SnGe2SiTe8 in P-4 | r2SCAN meta-GGA (remark: doubtful: it relaxed to a cell whose proportions differ from the given one's by over 8%) | lowest ω_opt(Γ) (< 0 if imaginary) 27.59 cm-1 | mean clamped-ion dielectric constant 8.653 | n_avg (long-wavelength limit, mean over directions) 2.942
AsAt3 in R-3, at 1.5 GPa | rVV10 | lowest ω_opt(Γ) (< 0 if imaginary) 34.79 cm-1
ruthenium monosilicide in Pnma | GGA-PBEsol | lowest ω_opt(Γ) (< 0 if imaginary) 133.5 cm-1
Na₂CdSTe in P3m1 | HSE06 hybrid DFT | lowest ω_opt(Γ) (< 0 if imaginary) 74.29 cm-1
MgNi₂Cu₃ in P6/mmm | HSE06 hybrid DFT | lowest ω_opt(Γ) (< 0 if imaginary) -39.58 cm-1
cubic cesium hexabromohafnate | GGA-PBEsol | lowest ω_opt(Γ) (< 0 if imaginary) 30.07 cm-1 | mean clamped-ion dielectric constant 3.523 | n_avg (long-wavelength limit, mean over directions) 1.877 | signed birefringence (nε − nω) 0.000
ordered Hg₀.₅Zn₀.₅S₀.₅Se₀.₅ in P6₃mc | DFT-LDA | lowest ω_opt(Γ) (< 0 if imaginary) 19.23 cm-1
La₂PtAu in P4/mmm | HSE06 hybrid DFT | lowest ω_opt(Γ) (< 0 if imaginary) 47.92 cm-1
ordered Hg₀.₆Cd₀.₄Se in R3m | GGA-PBEsol | lowest ω_opt(Γ) (< 0 if imaginary) 18.15 cm-1
Fe₆Co₄NiPt in C2/m | r2SCAN meta-GGA (remark: doubtful: it relaxed to a cell whose proportions differ from the given one's by over 8%) | lowest ω_opt(Γ) (< 0 if imaginary) -125.8 cm-1
W2TiMoTe8 in P3m1 | r2SCAN+rVV10 | lowest ω_opt(Γ) (< 0 if imaginary) 14.85 cm-1
Ge₂In₂STe₄ in P-3m1 | rVV10 | lowest ω_opt(Γ) (< 0 if imaginary) -113.8 cm-1